When Zr<sub>4</sub>HfC<sub>4</sub> (C2/m) is calculated with r2SCAN, the density is 7.55 g/cm³, the energy above competing phases is 6 meV/atom, the cohesive energy is 7.59 eV/atom and the states at Fermi level is 0.25 per eV per atom.

We ran r2SCAN on BeLi<sub>2</sub>SiS<sub>4</sub> (Pc) and found that its density is 2.08 g/cm³, its energy above competing phases is -10 meV/atom and its cohesive energy is 4.15 eV/atom.

We ran rev-vdW-DF2 on Ta3Se (P4/nmm) and found that its density is 13.80 g/cm³, its energy above competing phases is -6 meV/atom and its states at Fermi level is 0.68 per eV per atom.

We ran r2SCAN+rVV10 on InNaK<sub>2</sub>As<sub>2</sub> (Ibam) and found that its density is 3.53 g/cm³, its energy above competing phases is 9 meV/atom and its cohesive energy is 2.61 eV/atom. Measurements on InNaK2As2 (orthorhombic) find a density of 3.461 g/cm³ (calculated from X-ray cell).

We ran r2SCAN+U on Li4NiSi2O7 (Cc) and found that its density is 3.02 g/cm³ and its energy above competing phases is 36 meV/atom.

When Sr<sub>6</sub>N<sub>3</sub>Cl<sub>2</sub>F (P-3m1) is calculated with rev-vdW-DF2, the density is 4.26 g/cm³ and the energy above competing phases is 3 meV/atom.

We ran r2SCAN+U on Ti<sub>2</sub>NiO<sub>5</sub> (C2/c) and found that its density is 4.65 g/cm³ and its energy above competing phases is 18 meV/atom.

When Mg2Al2Po5 (P-3m1) is calculated with r2SCAN+rVV10, the density is 6.49 g/cm³, the energy above competing phases is 42 meV/atom and the cohesive energy is 3.04 eV/atom.

When CdSrF<sub>4</sub> (I4<sub>1</sub>/a) is calculated with r2SCAN, the density is 5.25 g/cm³, the energy above competing phases is 22 meV/atom and the cohesive energy is 4.39 eV/atom.

When Sr8Bi5As (I-4) is calculated with r2SCAN, the density is 5.95 g/cm³, the energy above competing phases is 38 meV/atom, the cohesive energy is 3.16 eV/atom and the states at Fermi level is 0.76 per eV per atom.

When Cu2ZnSiTe2Se2 (C2) is calculated with r2SCAN, the density is 5.52 g/cm³ and the energy above competing phases is 43 meV/atom.

When Sn<sub>3</sub>Hf<sub>5</sub>O (P6<sub>3</sub>/mcm) is calculated with r2SCAN, the density is 12.26 g/cm³, the energy above competing phases is 65 meV/atom, the cohesive energy is 5.87 eV/atom and the states at Fermi level is 0.48 per eV per atom.

When SmRbSe<sub>4</sub> (P4/nbm) is calculated with r2SCAN+rVV10, the density is 5.35 g/cm³ and the energy above competing phases is -17 meV/atom.

We ran r2SCAN on Zn<sub>3</sub>Pt<sub>2</sub>Ba<sub>3</sub> (Cmcm) and found that its density is 7.32 g/cm³, its energy above competing phases is 20 meV/atom, its cohesive energy is 3.33 eV/atom and its states at Fermi level is 0.57 per eV per atom.

When HgGeTe (P3m1) is calculated with r2SCAN+rVV10, the density is 8.21 g/cm³, the energy above competing phases is 131 meV/atom, the cohesive energy is 2.41 eV/atom and the states at Fermi level is 0.21 per eV per atom.

When SnZrO<sub>4</sub> (Cmmm) is calculated with r2SCAN+rVV10, the density is 6.10 g/cm³, the energy above competing phases is 48 meV/atom and the cohesive energy is 6.30 eV/atom.

When Ga<sub>3</sub>YN<sub>4</sub> (Cm) is calculated with r2SCAN, the density is 5.66 g/cm³, the energy above competing phases is 220 meV/atom and the cohesive energy is 4.73 eV/atom.

We ran r2SCAN on Hf<sub>2</sub>ScSb (I-4) and found that its density is 9.59 g/cm³, its energy above competing phases is 74 meV/atom, its cohesive energy is 5.35 eV/atom and its states at Fermi level is 0.79 per eV per atom.

When Sb2AsTe (P-3m1) is calculated with r2SCAN+rVV10, the density is 6.39 g/cm³, the energy above competing phases is 21 meV/atom, the cohesive energy is 2.83 eV/atom and the states at Fermi level is 0.12 per eV per atom.

We ran r2SCAN+rVV10 on Ni<sub>2</sub>Te (P4/nmm) (no spin) and found that its density is 9.32 g/cm³, its cohesive energy is 4.12 eV/atom and its states at Fermi level is 0.756 per eV per atom.

We ran r2SCAN on Ga<sub>2</sub>Rh (Fm-3m) and found that its density is 8.06 g/cm³, its energy above competing phases is 96 meV/atom, its cohesive energy is 4.18 eV/atom and its states at Fermi level is 0.46 per eV per atom.

When NiMnSc2O6 (P21/c) is calculated with r2SCAN+U, the density is 5.05 g/cm³ and the energy above competing phases is 22 meV/atom.

When MgBaTe<sub>2</sub> (Pnma) is calculated with r2SCAN+rVV10, the density is 4.77 g/cm³, the energy above competing phases is 28 meV/atom and the cohesive energy is 3.81 eV/atom.

When Pt<sub>12</sub>Si<sub>5</sub> (I4/m) is calculated with r2SCAN, the density is 16.42 g/cm³, the energy above competing phases is 122 meV/atom, the cohesive energy is 5.96 eV/atom and the states at Fermi level is 0.35 per eV per atom. Experimentally, Pt12Si5 (I4/m) has a density of 16.11 g/cm³ (β, Ni12P5 type).

When C14 Laves phase Na2Ba (P63/mmc) is calculated with r2SCAN, the density is 2.15 g/cm³, the energy above competing phases is -4 meV/atom, the cohesive energy is 1.42 eV/atom and the states at Fermi level is 0.70 per eV per atom.

We ran r2SCAN on corundum-type titanium(III) oxide and found that its density is 4.63 g/cm³, its energy above competing phases is -21 meV/atom, its cohesive energy is 6.74 eV/atom and its states at Fermi level is 0.22 per eV per atom. Experiment gives it a density of 4.58 g/cm³ (α-Al2O3 type, 296 K, X-ray density) and a cohesive energy of 6.7 eV per atom (heat of atomization of crystalline solid).

When indium monoselenide (InSe) (I4/mmm) is calculated with r2SCAN+rVV10, the density is 6.54 g/cm³, the energy above competing phases is 39 meV/atom, the cohesive energy is 3.29 eV/atom and the states at Fermi level is 0.05 per eV per atom. In experiments on InSe (phase not stated), the density is 5.55 g/cm³.

When Sc<sub>4</sub>SeS<sub>5</sub> (C2/m) is calculated with r2SCAN, the density is 3.14 g/cm³, the energy above competing phases is 95 meV/atom and the cohesive energy is 5.39 eV/atom.

We ran r2SCAN on AlTlSiO<sub>4</sub> (P2<sub>1</sub>/c) and found that its density is 5.10 g/cm³, its energy above competing phases is -36 meV/atom and its cohesive energy is 5.80 eV/atom.

When Ta2ReB2 (P4/mbm) is calculated with r2SCAN, the density is 15.89 g/cm³, the energy above competing phases is -37 meV/atom, the cohesive energy is 7.94 eV/atom and the states at Fermi level is 0.30 per eV per atom.

We ran r2SCAN+rVV10 on Sr<sub>3</sub>BO<sub>3</sub>As (P6<sub>3</sub>/mmc) and found that its density is 4.25 g/cm³, its energy above competing phases is -49 meV/atom and its cohesive energy is 5.61 eV/atom.

When ZrSiS (P4/nmm) is calculated with r2SCAN, the density is 4.90 g/cm³, the energy above competing phases is -101 meV/atom, the cohesive energy is 5.79 eV/atom and the states at Fermi level is 0.12 per eV per atom. Experiment gives it a density of 4.91 g/cm³ (tetragonal, directly measured density).